## wurtzite Ga0.67Sc0.33N(0001) film sandwiched between two Pd(111) electrodes under short-circuit boundary conditions, 8 cation planes thick, ordered alloy with zigzag chains of the rarer cation, fcc Pd strained to fit the film, abrupt single-domain model
r2SCAN+rVV10 results
remark: not checked against measurements
lower principal misfit strain in the electrode fitted to the film (+ tensile, − compressive): 3.8 %
higher principal misfit strain in the electrode fitted to the film (+ tensile, − compressive): 3.8 %

## Au(001)/P4mm-PbTiO3(001)/Au(001) junction in short circuit, 17 cation planes thick, ending in PbO, fcc Au strained to fit the film, abrupt single-domain model
r2SCAN+rVV10 results
remark: not checked against measurements
lower principal misfit strain in the electrode fitted to the film (+ tensile, − compressive): -5.7 %
higher principal misfit strain in the electrode fitted to the film (+ tensile, − compressive): -5.7 %

## wurtzite Ga0.67Sc0.33N(0001) sandwiched between short-circuited Zr-terminated ZrB2(0001) electrodes, 8 cation planes thick, ordered alloy with zigzag chains of the rarer cation, AlB2-type ZrB2 strained to fit the film, single domain
r2SCAN+rVV10 results
remark: not checked against measurements
lower principal misfit strain in the electrode fitted to the film (+ tensile, − compressive): 4.4 %
higher principal misfit strain in the electrode fitted to the film (+ tensile, − compressive): 4.4 %